Compound; Space group; Case; Theory; Remark; Result
ZrBa₃S₅; P4/mmm; -; r2SCAN+rVV10; without LO-TO splitting; ω_max(Γ) 404 cm⁻¹
BSBr; P2₁2₁2₁; -; r2SCAN+rVV10; -; magnetization M 0.0 μB/atom
PdSiSe; Pca2₁; -; r2SCAN+rVV10; -; magnetization M 0.0 μB/atom
magnesium germanium nitride; I4̄2d; temperature: 300; hybrid DFT (HSE06); -; "phonon thermal conductivity in the direction of highest conductivity at 300 K from HSE06 Boltzmann transport calculations 72.52 W m⁻¹ K⁻¹; mean phonon thermal conductivity κ_ph at 300 K for isotopically pure material (Boltzmann transport, HSE06) 76.94 W m⁻¹ K⁻¹; τ_4ph⁻¹/τ_tot⁻¹ for heat-carrying phonons at T = 300 K (HSE06, Boltzmann equation) 1.8 %; κ-weighted median phonon MFP (HSE06, BTE, 300 K) 198.2 nm; κ_L along a at 300 K (HSE06, BTE) 67.02 W m⁻¹ K⁻¹; b-axis lattice thermal conductivity at 300 K (HSE06, phonon BTE) 67.02 W m⁻¹ K⁻¹"
orthorhombic NbCaO₃; -; -; r2SCAN, for the best-conducting or the mean polarisation; -; lowest plasmon resonance energy (max-conductivity or avg. polarization) 2.08 eV
Cu3Au3Ta2Te8; R3m; temperature: 900, bands: hse06, carriers: electrons, doping: 19; AMSET without the carriers' screening of phonons (r2SCAN's bands fitted to HSE06's, with spin-orbit coupling); -; Seebeck coefficient calculated with AMSET at 900 K and an electron concentration of 10¹⁹ cm⁻³ -537 μV/K
MgAgNa₃TeO₆; C2; temperature: 300; Boltzmann equation in PET-MAD, on a structure that the potential relaxed and DFT didn't; -; "MLIP-BTE fraction of phonon thermal conductivity arising from intermode tunneling at 300 K 14.57 %; four-phonon scattering fraction for heat-carrying phonons at 300 K (BTE, MLIP) 9.3 %; mean free path above which phonons carry half of the heat at 300 K (Boltzmann transport, machine-learned potential) 6.6 nm; κ_L along a at 300 K (MLIP, BTE) 2.78 W m⁻¹ K⁻¹; bb component of the lattice thermal conductivity tensor at 300 K (BTE with MLIP force constants) 1.86 W m⁻¹ K⁻¹; phonon thermal conductivity along the c axis at 300 K from the BTE with an ML potential 2.27 W m⁻¹ K⁻¹"
CuPdBa; P6̄m2; -; DFT-LDA; -; mean atomic volume 23 Å³/atom
Zr₅KN₆; P3̄m1; -; DFT (PBEsol); -; bulk resistivity at room temperature 48 uOhm cm
Au₂Pd₁₅La₂; R3̄m; -; r2SCAN, with independent particles; -; "imaginary refractive index k of the film at 193 nm 1.61; film refractive index at 193 nm 0.95"
Mo4ReN3; P3m1; -; DFT (r2SCAN); -; magnetization M 0.0 μB/atom
BiMg₂BaSb; P3m1; -; DD-r2SCANH with spin-orbit coupling; -; calculated bandgap energy 1.0 eV
La₂Ge₂Te; R3̄m; -; DFT (PBEsol); -; "mass density 6.76 g cm⁻³; formation energy with respect to competing phases -12 meV atom⁻¹; density of states at the Fermi level 0.44 per eV per atom"
Be₂CoTi; I4/mmm; -; DFT (r2SCAN); -; heat of formation -0.2 eV/atom
Rb2HgZn2GeTe6; C2/c; -; DFT (r2SCAN); -; heat of formation -0.6 eV/atom
RhCoZnO₄; P4₁22; -; DFT (r2SCAN); -; electronic dielectric permittivity ε_el (r2SCAN meta-GGA) 7.08